Simulation summary

interstitial H defect in the near-interface region of an amorphous Al2O3/bixbyite In2O3(001) stack, interface 1, 2.1 Å deep in bixbyite In2O3, binds 1 O when in charge state +1 and 1 In when in charge state -1 by HISS (remark: one site in one model; shallow levels aren't counted; its depth differs with its charge) => stable charge across the gap of bixbyite In2O3 1 e